Calculated properties

formula & symmetry & case & theory & remark & result \\
\hline
tetragonal aluminum monoxycarbide (110) & #122 & 6.2 Å film & HSEsol & doubtful: it includes the strain energy of another functional's geometry & surface energy 1.91 J/m2 \\
tetragonal Zr-Cu-Al compound ZrCuAl2 & #123 & Al-site Ga, 1 in 16 & PET-OMAD-S (machine-learned potential) & - & substitution energy -0.14 eV \\